Pd2Si in No. 189, vacancy-mediated migration of Ir, at a Pd lattice site with a paired Pd vacancy, rich limits bounded by the pure elements or by spontaneously forming vacancies, no competing compounds included / RPBE on r²SCAN geometries (remark: the same calculation in r2SCAN missed its lab check; diffusion in real samples may be far faster) / activation energy of diffusion with equilibrium vacancies, Pd-rich: 2.67 eV / activation energy of diffusion with equilibrium vacancies, Si-rich: 1.68 eV
TiSi in Pnma, Ag migration by the vacancy mechanism, on Si's site, paired with a vacancy of Si, axes b < c < a, rich limits set by the pure elements or spontaneous vacancies, ignoring other compounds / r²SCAN (remark: this method missed its lab check; an upper bound; diffusion in real samples may be far faster) / activation energy of diffusion with equilibrium vacancies, Ti-rich: 4.22 eV / activation energy of diffusion with equilibrium vacancies, Si-rich: 5.83 eV
V2N in No. 162, vacancy-mediated migration of Fe, substitutional on the V site, paired with a V vacancy, chemical potentials limited by the elemental phases or spontaneous vacancy formation, competing compounds neglected / PBEsol on r²SCAN geometries (remark: the same calculation in r2SCAN missed its lab check; diffusion in real samples may be far faster) / activation energy of diffusion with equilibrium vacancies, V-rich: 5.12 eV / activation energy of diffusion with equilibrium vacancies, N-rich: 3.44 eV
HfC in No. 225, vacancy-mediated migration of Zr, at a Hf lattice site with a paired Hf vacancy, rich limits bounded by the pure elements or by spontaneously forming vacancies, no competing compounds included / r²SCAN (remark: this method missed its lab check; a lower path may be missing; diffusion in real samples may be far faster) / activation energy of diffusion with equilibrium vacancies, Hf-rich: 13.21 eV / activation energy of diffusion with equilibrium vacancies, C-rich: 11.77 eV
MoP in No. 187, vacancy-mediated migration of Ag, at a Mo lattice site with a paired Mo vacancy, rich limits bounded by the pure elements or by spontaneously forming vacancies, no competing compounds included / RPBE on r²SCAN geometries (remark: the same calculation in r2SCAN missed its lab check; a structure wasn't relaxed in its final electronic state; diffusion in real samples may be far faster) / activation energy of diffusion with equilibrium vacancies, Mo-rich: 5.57 eV / activation energy of diffusion with equilibrium vacancies, P-rich: 4.31 eV
NiSi2 in No. 225, vacancy-mediated migration of Mo, at a Ni lattice site with a paired Ni vacancy, rich limits bounded by the pure elements or by spontaneously forming vacancies, no competing compounds included / r²SCAN (remark: this method missed its lab check; an upper bound; diffusion in real samples may be far faster) / activation energy of diffusion with equilibrium vacancies, Ni-rich: 5.11 eV / activation energy of diffusion with equilibrium vacancies, Si-rich: 4.77 eV
Ni2Al3 in P-3m1, Na migration by the vacancy mechanism, on Al's site, paired with a vacancy of Al, rich limits set by the pure elements or spontaneous vacancies, ignoring other compounds / optB86b-vdW on r²SCAN geometries (remark: the same calculation in r2SCAN missed its lab check; an upper bound; diffusion in real samples may be far faster) / activation energy of diffusion with equilibrium vacancies, Ni-rich: 2.52 eV / activation energy of diffusion with equilibrium vacancies, Al-rich: 3.55 eV
TaN in P-62m, Rh migration by the vacancy mechanism, on Ta's site, paired with a vacancy of Ta, rich limits set by the pure elements or spontaneous vacancies, ignoring other compounds / PBEsol on r²SCAN geometries (remark: the same calculation in r2SCAN missed its lab check; may not be converged with the cell's size; diffusion in real samples may be far faster) / activation energy of diffusion with equilibrium vacancies, Ta-rich: 6.59 eV / activation energy of diffusion with equilibrium vacancies, N-rich: 3.90 eV
Al3Sc in Pm-3m, Bi migration by the vacancy mechanism, on Al's site, paired with a vacancy of Al, rich limits set by the pure elements or spontaneous vacancies, ignoring other compounds / PBEsol on r²SCAN geometries (remark: the same calculation in r2SCAN missed its lab check; diffusion in real samples may be far faster) / activation energy of diffusion with equilibrium vacancies, Al-rich: 2.16 eV / activation energy of diffusion with equilibrium vacancies, Sc-rich: 1.53 eV
ZrC in No. 225, vacancy-mediated migration of Co, at a Zr lattice site with a paired Zr vacancy, rich limits bounded by the pure elements or by spontaneously forming vacancies, no competing compounds included / optB86b-vdW on r²SCAN geometries (remark: the same calculation in r2SCAN missed its lab check; a lower path may be missing; diffusion in real samples may be far faster) / activation energy of diffusion with equilibrium vacancies, Zr-rich: 9.54 eV / activation energy of diffusion with equilibrium vacancies, C-rich: 8.35 eV
MoC in No. 187, vacancy-mediated migration of Ta, at a Mo lattice site with a paired Mo vacancy, rich limits bounded by the pure elements or by spontaneously forming vacancies, no competing compounds included / RPBE on r²SCAN geometries (remark: the same calculation in r2SCAN missed its lab check; diffusion in real samples may be far faster) / activation energy of diffusion with equilibrium vacancies, Mo-rich: 8.34 eV / activation energy of diffusion with equilibrium vacancies, C-rich: 7.98 eV
Ti in No. 194, vacancy-mediated migration of Rh, Ti-site substitutional–vacancy pair, vacancy also on the Ti site / PBEsol on r²SCAN geometries (remark: the same calculation in r2SCAN missed its lab check on differences between solutes; a lower path may be missing) / E_a for diffusion, equilibrium c_v: 2.72 eV / activation energy of diffusion at a fixed vacancy concentration: 0.50 eV
OsAl in No. 221, vacancy-mediated migration of La, from La_Os plus V_Os, ground-state pair has La moved to the Al sublattice, rich-limit chemical potentials from the elements or vanishing vacancy formation energy, competing compounds neglected / RPBE on r²SCAN geometries (remark: the same calculation in r2SCAN missed its lab check; an upper bound; diffusion in real samples may be far faster) / activation energy of diffusion with equilibrium vacancies, Os-rich: 3.64 eV / activation energy of diffusion with equilibrium vacancies, Al-rich: 2.91 eV
Os in No. 194, vacancy-mediated migration of Pt, Os-site substitutional–vacancy pair, vacancy also on the Os site / PBEsol on r²SCAN geometries (remark: the same calculation in r2SCAN missed its lab check on differences between solutes) / E_a for diffusion, equilibrium c_v: 6.36 eV / activation energy of diffusion at a fixed vacancy concentration: 2.88 eV
RuTi in No. 221, vacancy-mediated migration of Ta, from Ta_Ru plus V_Ru, ground-state pair has Ta moved to the Ti sublattice, rich-limit chemical potentials from the elements or vanishing vacancy formation energy, competing compounds neglected / r²SCAN (remark: this method missed its lab check; an upper bound; diffusion in real samples may be far faster) / activation energy of diffusion with equilibrium vacancies, Ru-rich: 7.05 eV / activation energy of diffusion with equilibrium vacancies, Ti-rich: 5.36 eV
Ti2AlC in P63/mmc, Mg migration by the vacancy mechanism, on Al's site, paired with a vacancy of Al / r²SCAN (remark: this method missed its lab check; diffusion in real samples may be far faster) / equilibrium-vacancy diffusion activation energy with μ_Al set to bulk Al: 3.92 eV